First-principles data

Task: estimate the DFT-r2SCAN result for a thin (11-20)-oriented layer of Al2MgPt4Y (thickness: approx. 9 Å, indexing: ordered cell).
Answer: work function 4.40 eV

Task: estimate the DFT-r2SCAN result for Ge3Ni2PdPtSi (Pm).
Answer: energy of formation -0.40 eV/atom

Q: What does HISS give for the (100) surface of IrZn8 (I4/mmm) (4.1 Å film)?
A: The work function is 3.96 eV.

Q: What does DFT-r2SCAN give for Cd4MgO5 (I-4)?
A: The hole mass (harmonic mean over directions) is 0.472 m_e.

Q: What does optB88-vdW give for Bi_Se in MgSe (P4_2/mnm) (1 out of 16) (remark: doubtful: it includes the strain energy of another functional's geometry)?
A: The substitution energy is 3.65 eV.

Task: estimate the DFT-r2SCAN result for Mo3Ni4Ru6Ta3 (Fmm2).
Answer: mean distance from Ta to its 12 nearest neighbours 2.759 Å

Task: estimate the DFT-PBEsol result for a (001)-oriented surface of GeO4Si (P2_1/c) (thickness t = 4.7 Å).
Answer: ionization energy 8.34 eV

Q: What does HISS give for the (10-10) surface of Cs3ClBr2 (P-3m1) (17.4 Å film)?
A: The calculated band gap is 5.04 eV.

Q: What does vdW-DF-cx give for a (10-10)-oriented surface of Al3RuSc3Sn2 (P-62m) (thickness t = 18.0 Å) (remark: doubtful: it includes the strain energy of another functional's geometry)?
A: The surface energy is 1.41 J/m2.

Q: What does DFT-r2SCAN give for Sb_Ti (15-fold site) in Si3Ti5 (P6_3/mcm) (1 out of 20)?
A: The substitution energy is 2.82 eV.

Q: What does DFT-HSE06 give for O3Ta2 (R-3)?
A: The volume is 13.6 Å³/atom.

Task: estimate the rVV10 result for neutral V_Se (site 5 of 10) in Pt3Se10SnZr (P3m1) (45-atom supercell).
Answer: density of states within about 0.4 eV of the Fermi level 0.251 states/eV per atom

Q: What does DFT-r2SCAN give for a (100)-oriented surface of Ga2HfY2 (P4/mbm) (thickness t = 10.9 Å)?
A: The mean distance to the nearest neighbour is 2.789 Å, the distance between the film's outermost nuclei is 9.573 Å and the shortest distance between two atoms is 2.595 Å.

Task: estimate the r2SCAN+rVV10 result for a neutral Pd-on-V antisite in V2PdCu (P4/mmm) (32-atom cell, from the pure elements).
Answer: defect formation energy -0.10 eV

Task: estimate the DFT-r2SCAN result for a (001)-oriented surface of InRh3 (Pmmn) (thickness t = 9.5 Å).
Answer: density of states within about 0.2 eV of the Fermi level 1.194 states/eV per atom

Q: What does DFT-r2SCAN give for In_Sr in AlNbO6Sr2 (Fm-3m) (1 out of 8)?
A: The substitution energy is 6.10 eV.